Formula, Symmetry, Method, Remark, Result
GaTiF6, P-1, r2SCAN+U, -, hole mass m_h at 13° off the b-axis 13 m0; hole effective mass at 12° from the normal to the bc plane 50 m0
Pd4InSb3, Imm2, r2SCAN, -, minimum palladium–antimony bond distance d_min 2.69 Å; minimum palladium–indium bond distance d_min 2.77 Å
Cs4UGe8O20, P21/c, HSE06, -, calculated E_g (direct) 2.40 eV
V2Mn3Si, Cmmm, r2SCAN, -, K_0 103 GPa
CdFe(SO4)2, C2/m, r2SCAN+U, -, effective mass of electrons 0.56 m0
CaPb(CO3)2, R-3, r2SCAN, -, VB1–VB2 splitting 0.44 eV
RbNpSe2, R-3m, r2SCAN+rVV10, -, ΔE_f -1.80 eV per atom
AgPb2IBr4, C2/m, r2SCAN+rVV10, -, atomic volume 30.2 Å³/atom
Ca4NiGa, C2/c, r2SCAN, -, "volume dependence of the magnetic moment, ∂ln m/∂ln V 1.99; B 26.5 GPa"
FeIr3, Imm2, r2SCAN, -, Fe-3d N(E_F) per eV per Fe atom 0.50; Ir-5d N(E_F) per eV per Ir atom 0.59
LaAsS3, Pna21, r2SCAN shifted to the HSE06 gap, -, refractive index for 589 nm light polarised parallel to the a-axis 3.30; n_b(589 nm) 3.21; refractive index n_c at 589 nm 3.26
BaMg2IrZn, P4/mmm, r2SCAN, -, bare conduction-electron plasma energy E_p 4.27 eV; smallest principal value of unscreened ħω_p 4.21 eV; lowest plasmon energy ħω_pl 9.92 eV; solar energy absorption of an opaque layer 56 %; luminous transmittance of a 10 nm thick film 38 %; spectral width of the hyperbolic regime 0.00 eV
KYCuSe3, P21/m, HSE06, -, calculated electronic band gap 0.00 eV
VMoPt2, P4/mmm, r2SCAN, -, Fermi-level density of states 0.68 per eV per atom
LaCoAl2, Cmcm, r2SCAN, -, (ρλ)_max (worst transport axis) 23.3 ×10⁻¹⁶ Ω m²
Sr2TeCl2, P-3m1, r2SCAN+rVV10, -, ΔE_f -2.56 eV per atom
FeNiGaAl, F-43m, r2SCAN, -, atomic volume 12.0 Å³/atom
CaMg3Rh2, P6/mmm, r2SCAN, -, "ε″ (interband, 3 eV) 9.9; ε″ (interband, 5 eV) 2.9"
Nb5S2, C2/c, r2SCAN, -, Nb-4d N(E_F) per eV per Nb atom 0.85; S-3p N(E_F) per eV per S atom 0.072
Rb2TlInSe4, I-4, r2SCAN+rVV10, -, "electron effective mass m_n* (density of states) 0.33 m0; effective density of states in the conduction band at 300 K 4.7e+18 cm⁻³; energy separation to the next conduction band 1.93 eV; m_h* 0.67 m0; m*_DOS,h 0.71 m0; effective DOS N_v (T = 300 K) 1.5e+19 cm⁻³"
Sr2RuRhSi2, P-4m2, r2SCAN, -, L* value 66; CIELAB a* 8; b* 2; CIELAB chroma 8
BaMg5Sn2, Immm, r2SCAN, "metallic, and in good metals electrons carry most of the heat", electronic thermal conductivity from the Wiedemann–Franz law at 300 K 10 W/(m·K); Pugh ratio (K/G) 1.29; longitudinal wave velocity 4.63 km/s; transverse acoustic velocity 2.86 km/s; average sound velocity 3.15 km/s; Debye temp. 311 K; amorphous limit of the lattice thermal conductivity 0.63 W/(m·K)
Y8Sn3AsTe4, R-3m, r2SCAN+rVV10, -, Y-4d N(E_F) per eV per Y atom 0.30; Sn-5s N(E_F) per eV per Sn atom 0.001; Sn-5p N(E_F) per eV per Sn atom 0.14; As-4s N(E_F) per eV per As atom 0.001; As-4p N(E_F) per eV per As atom 0.036; Te-5s N(E_F) per eV per Te atom 0.001
CaPtCd2, Pnma, r2SCAN, -, Ca-3d N(E_F) per eV per Ca atom 0.41; Pt-5d N(E_F) per eV per Pt atom 0.19; Cd-4d N(E_F) per eV per Cd atom 0.008